Crystal, Space group, Case, measured, Functional, Remark, Theoretical electronic band gap [eV]
Ti2Si3, "Fmmm, No. 69", -, -, PBEsol, -, 0.0
Mg5SeS4, I4/mmm, -, -, HSE06, -, 3.5
NaNdPdO3, "C2/m, No. 12", -, -, HSE06, 4f levels left out, 2.2
Mg16OTe8S7, "I-4, No. 82", -, -, HSEsol, -, 2.7
HgZnSeS, "R3m, No. 160", -, -, HSE06, -, 1.2
chalcopyrite copper gallium disulfide, -, -, "band gap = 2.5 eV (chalcopyrite, 298 K, direct)", HSE06+D3, -, 2.3
Ag2CdGeTe3Se, Cm, -, -, r2SCAN+rVV10, -, 0.2
InSbS3, "Pnma, No. 62", -, -, HSE06+D3, -, 2.0
Ba4Hf3O10, "I4/mmm, No. 139", -, -, HSE06, -, 5.2
VCoSi, Pnma, -, -, r2SCAN, -, 0.1
RbBaTaS4, Pnma, -, -, HSE06, -, 3.4
rhombohedral BiAlO3, R3c, -, -, G0W0 with spin-orbit coupling, -, 3.9
In2HfS3, "P2_1/m, No. 11", start: r²SCAN, -, GW (G0W0 from r2SCAN), -, 0.7
Y2GaS, "Cmcm, No. 63", -, -, HSE06, -, 0.0
aluminium monoselenide, "R3m, No. 160", -, -, HSE06+D3, -, 1.7
Ca8La8Fe8Sn7SiO48, "P1, No. 1", -, -, r2SCAN+U, -, 2.7